DFT results

Calculations on a vacant O site in As2O6Sr (P-31m) with r²SCAN with HSE06 band edges yield a N_unpaired (q = +2) of 0.00, a N_unpaired (q = +1) of 1, a N_unpaired (q = 0) of 0.00, a N_unpaired (q = -1) of 1 and a N_unpaired (q = -2) of 0.00.

Calculations on a Co-for-Sn substitution in AlCuSe4Sn (I-4) with r²SCAN+rVV10 with HSE06 band edges yield a N_unpaired (q = +1) of 0.00, a N_unpaired (q = 0) of 5, a N_unpaired (q = -1) of 4 and a N_unpaired (q = -2) of 3.

With r²SCAN with HSE06 band edges, we obtain for a Sb-for-Sn substitution in calcium orthostannate (Imma) (remark: further charges may be stable) a N_unpaired (q = +1) of 0.00 and a N_unpaired (q = 0) of 1.

With r²SCAN with HSE06 band edges, we obtain for O vacancy in RbLuO2 (R-3m) (remark: further charges may be stable) a N_unpaired (q = +2) of 0.00, a N_unpaired (q = +1) of 1 and a N_unpaired (q = 0) of 0.00.

With r²SCAN+rVV10 with HSE06 band edges, we obtain for a vacant Te site in Mg2Na14Te9 (P-3) (1a (0, 0, 0)) (remark: further charges may be stable) a N_unpaired (q = +2) of 0.00, a N_unpaired (q = +1) of 1 and a N_unpaired (q = 0) of 0.00.

With r²SCAN with HSE06 band edges, we obtain for a Sr-for-K substitution in potassium periodate (I4_1/a) (remark: further charges may be stable) a N_unpaired (q = +1) of 0.00 and a N_unpaired (q = 0) of 1.

With r²SCAN+rVV10 with HSE06 band edges, we obtain for Cl on Se's site in BaSe3 (P-421m) (site 4e at 0.19 0.69 0.48) a N_unpaired (q = +1) of 0.00, a N_unpaired (q = 0) of 1 and a N_unpaired (q = -1) of 0.00.

Calculations on a vacant Cu site in CuNbO3 (C2/m) (Wyckoff position 4g (0, 0.15, 0)) with r²SCAN with HSE06 band edges (remark: further charges may be stable) yield a N_unpaired (q = 0) of 1 and a N_unpaired (q = -1) of 0.00.

Calculations on an O-for-P substitution in GaIn7P8 (F-43m) (16e site (0.88, 0.88, 0.88)) with r²SCAN+rVV10 with HSE06 band edges yield a N_unpaired (q = +1) of 0.00 and a N_unpaired (q = 0) of 1.

With r²SCAN with HSE06 band edges, we obtain for O vacancy in Mg3ZnO4 (P4/mmm) (site 1d at 0.5 0.5 0.5) a N_unpaired (q = +2) of 0.00, a N_unpaired (q = +1) of 1 and a N_unpaired (q = 0) of 0.00.

Calculations on an Al-for-Si substitution in monoclinic barium magnesium disilicate with r²SCAN with HSE06 band edges (remark: further charges may be stable) yield a N_unpaired (q = 0) of 1 and a N_unpaired (q = -1) of 0.00.

With r²SCAN+rVV10 with HSE06 band edges, we obtain for a Ce-for-Cd substitution in Cd2Mg2SeTe3 (C2) (remark: further charges may be stable) a N_unpaired (q = +1) of 1 and a N_unpaired (q = 0) of 2.

Calculations on an Al-for-Hf substitution in Ruddlesden-Popper HfO4Sr2 (I4/mmm) with r²SCAN with HSE06 band edges (remark: further charges may be stable; The perfect crystal gains by a distortion that a defect or a carrier set off in another calculation, so it is probably unstable at 0 K, and these numbers are for the undistorted form) yield a N_unpaired (q = 0) of 1 and a N_unpaired (q = -1) of 0.00.

With r²SCAN with HSE06 band edges, we obtain for an interstitial Pt atom in tetragonal zirconium dioxide (remark: further charges may be stable) a N_unpaired (q = +5) of 1, a N_unpaired (q = +4) of 0.00, a N_unpaired (q = +2) of 0.00 and a N_unpaired (q = 0) of 0.00.

Calculations on a Co-for-Pd substitution in palladium selenate (C2/c) with r²SCAN with HSE06 band edges yield a N_unpaired (q = 0) of 3, a N_unpaired (q = -1) of 2 and a N_unpaired (q = -2) of 1.

With r²SCAN with HSE06 band edges, we obtain for a Ni-for-Al substitution in Al2Ca3P4 (C2/c) a N_unpaired (q = +1) of 2, a N_unpaired (q = -1) of 2, a N_unpaired (q = -2) of 1 and a N_unpaired (q = -3) of 0.00.

Calculations on a Sb-for-Ge substitution in BaGeO6Te (P312) with r²SCAN with HSE06 band edges (remark: further charges may be stable) yield a N_unpaired (q = +1) of 0.00 and a N_unpaired (q = 0) of 1.

Calculations on a vacant N site in calcium cyanamide (R-3m) with r²SCAN with HSE06 band edges yield a N_unpaired (q = +1) of 0.00, a N_unpaired (q = 0) of 1 and a N_unpaired (q = -1) of 2.

With r²SCAN with HSE06 band edges, we obtain for F on S's site in KCuZrS3 (Cmcm) (site 8f at 0 0.38 0.55) (remark: further charges may be stable) a N_unpaired (q = +1) of 0.00 and a N_unpaired (q = 0) of 1.

Calculations on a Ti-for-Nb substitution in Mg3Nb2O8 (Cmce) with r²SCAN with HSE06 band edges yield a N_unpaired (q = +2) of 1, a N_unpaired (q = +1) of 0.00, a N_unpaired (q = 0) of 1 and a N_unpaired (q = -1) of 0.00.

With r²SCAN with HSE06 band edges, we obtain for a Zr-for-Y substitution in γ-yttrium pyrosilicate a N_unpaired (q = +1) of 0.00, a N_unpaired (q = 0) of 1 and a N_unpaired (q = -1) of 2.

Calculations on a vacant Nb site in Ca4Nb2O9 (P2_1/c) (4e site (0.33, 0.51, 0.16)) with r²SCAN with HSE06 band edges yield a N_unpaired (q = +3) of 0.00, a N_unpaired (q = +2) of 1, a N_unpaired (q = +1) of 0.00, a N_unpaired (q = -1) of 0.00, a N_unpaired (q = -2) of 1 and a N_unpaired (q = -3) of 0.00.

Calculations on the Zr self-interstitial in O8Sr6Zr (Fm-3m) with r²SCAN with HSE06 band edges yield a N_unpaired (q = +4) of 0.00, a N_unpaired (q = +3) of 1, a N_unpaired (q = +2) of 0.00, a N_unpaired (q = 0) of 4, a N_unpaired (q = -1) of 3 and a N_unpaired (q = -2) of 2.

Calculations on a Ga-on-La antisite in GaLa2N3 (C2/c) (crystallographic site 8f, atomic coordinates (0.24, 0.21, 0.85)) with r²SCAN with HSE06 band edges (remark: further charges may be stable) yield a N_unpaired (q = +1) of 1, a N_unpaired (q = 0) of 0.00, a N_unpaired (q = -1) of 1 and a N_unpaired (q = -2) of 0.00.